Computed values

formula	space group	system	functional	result
RbAgHgSe2	C2/m, no. 12	-	HSE06	computed widest gap near the Fermi level 0.828 eV; computed gap between filled and empty levels 0.828 eV
ScFeGe	I4/mmm	(100) surface, 7.8 Å film	HSE06	computed band gap 0.00 eV